{"formula": "LiBa3SiTe4I3", "sg": "P63", "xc": "HSE06", "total magnetic moment per atom [μB per atom]": 0.0}